According to r²SCAN+rVV10, the etch step (*O)3SiH + HF(g) → (*O)3SiF + H2(g) (HF replacing H) on α-cristobalite SiO2(101) with 4.9 Si-H per nm² (in-plane cell area of 1.63 nm²) has a length of the new Si-F bond in the product of 1.58 Å. At the r²SCAN+rVV10 level, the etch step (*Si)3Si• + CH3F(g) → (*Si)3SiF + CH3(g) (the dangling bond taking F from CH3F) on Si(111), with one F on each top Si atom (1.15 nm² cell) shows a length of the new Si-F bond in the product of 1.60 Å. At the r²SCAN+rVV10 level, the etch step (*N)3Si(NH2) + HF(g) → (*N)3SiF + NH3(g) (HF replacing NH2) on amorphous Si3N4 with NH2 and NH surface densities of 4.3 and 4.3 nm⁻² (scission of the 1.73 Å bond at the Si with starting Si-N bonds of 1.73, 1.73, 1.79 and 1.79 Å, in-plane cell area 1.16 nm²) (remark: its edge-sharing tetrahedra may be unusually reactive; one patch of a glass that a learned potential made; one site of one small amorphous model; the surface is metastable, as it has a lower form) shows a length of the new Si-F bond in the product of 1.60 Å. At the r²SCAN+rVV10 level, the etch step (*Ge)2(*GeH)SiH + F2(g) → (*Ge)2SiHF + *GeHF (F2 breaking the Si-Ge dimer bond) on H-terminated Si0.5Ge0.5(100)-(2×1) surface with one H per dimer atom (bonded neighbors of one Si in the initial state: H (1.49 Å), Ge (2.38 Å), Ge (2.39 Å), Ge (2.44 Å), lateral cell area 1.22 nm²) (remark: one random arrangement of the alloy) shows a length of the new Si-F bond in the product of 1.60 Å and a length of the new Ge-F bond in the product of 1.77 Å.